First-principles data

ordered Hf0.875Ti0.125C (R-3m), Zr at the Hf position (ZrHf) (site 2 of 4), on 1 of 21 sublattice sites by DFT (PBEsol) -> substitutional energy 0.17 eV